Calculated properties

Ni3AuSn2 [P63/mmc], +0.75% biaxial strain in the (0001) plane / MACE-MPA-0 (machine-learned potential) / ΔE vs. the undeformed cell 1.402 meV atom⁻¹ / mean in-plane stress (negative in compression) 1.732 GPa